DFT results

Calculations on pentasulfur hexanitride (N₆S₅) (C2/c) with r2SCAN+rVV10 yield a density of 2.40 g cm⁻³, a decomposition energy ΔEd (compound minus competing phases) of 663 meV per atom and a cohesive energy of 3.38 eV atom⁻¹.
With r2SCAN, we obtain for Co₂PS₃ (P2₁) an atomic volume of 13.6 Å³/atom.